Computed values

crystal, case, theory, remark, longitudinal surface stress along the 4.30 Å edge of the surface cell (negative if compressive) [N/m], surface stress τ transverse to the 4.30 Å unit-cell edge (τ > 0 tensile) [N/m], abs. shear surface stress (along the 4.30 Å cell axis) [N/m]
"Pbcn GeO2 (001) slab model (α-PbO2 prototype, 8 cation layers, no substrate)", "indexing cell: 4.3 × 5.3 × 4.8 Å, adsorbates: none", r2SCAN+rVV10, not checked against measurements, -2.87, -2.30, 0.00